DFT results

Within r2SCAN and r2SCAN+rVV10, ordered Mg0.5Hg0.5Se in Cm is found to have a largest linear electro-optic coefficient of 10.4 pm/V, a maximum electro-optic figure of merit n³r of 183 pm/V and a maximum electro-optic figure of merit n³r/ε (ε along the field) of 13.7 pm/V.

Within r2SCAN, AlO24P6Ta3 in R3 is found to have a largest linear electro-optic coefficient of 1.23 pm/V, a maximum electro-optic figure of merit n³r of 6.36 pm/V and a maximum electro-optic figure of merit n³r/ε (ε along the field) of 0.70 pm/V.